With r2SCAN+D3(BJ), we obtain for BiTaP2Cl2 (#187) a formation enthalpy of 0.1 eV atom⁻¹.
Calculations on CdZn4STe4 (#44) with PBE+D3(BJ) (remark: doubtful: it includes the strain energy of another functional's geometry) yield a formation enthalpy of -0.4 eV atom⁻¹.
Calculations on niobium indium carbide MAX phase with DFT (PBEsol) yield a formation enthalpy of -0.5 eV atom⁻¹.
Calculations on HfSiCSn (#25) with vdW-DF-cx yield a formation enthalpy of 0.4 eV atom⁻¹.
Calculations on AlBN2 (P3m1) with DFT-LDA yield a formation enthalpy of -1.2 eV atom⁻¹.
With DFT (PBE), we obtain for Sr3Fe8B6 (#69) a formation enthalpy of -0.1 eV atom⁻¹.
Calculations on TiMo2CN2 (#164) with r2SCAN+rVV10 (remark: doubtful: it includes the strain energy of another functional's geometry) yield a formation enthalpy of -0.8 eV atom⁻¹.
Calculations on Ti2CSi (#166) with PET-OMat-S (machine-learned potential) yield a formation enthalpy of -0.7 eV atom⁻¹.
With PET-OMat-S (machine-learned potential), we obtain for Si4C3Ge (#160) (remark: doubtful: it includes the strain energy of another functional's geometry) a formation enthalpy of 0.0 eV atom⁻¹.
With DFT (PBE), we obtain for ZrMoSe2Te2 (#6) (remark: doubtful: it includes the strain energy of another functional's geometry) a formation enthalpy of -0.6 eV atom⁻¹.
Calculations on HfVSe4 (#7) with DFT-LDA (remark: doubtful: it includes the strain energy of another functional's geometry) yield a formation enthalpy of -0.8 eV atom⁻¹.
Calculations on CuAu-ordered In0.5Ga0.5Sb with DFT-LDA (remark: doubtful: it includes the strain energy of another functional's geometry) yield a formation enthalpy of -0.1 eV atom⁻¹.